DFT results

Formula & Symmetry & Case & Theory & Calculated cell absorber Eg [eV] \\
\hline
Ba₈Zr₃TiSe₂S₁₄ & Cmmm, No. 65 & light: sun, lifetime: 1, gap: HSE06, bands: semilocal & HSE06, with r2SCAN's spin-orbit correction & 1.01 \\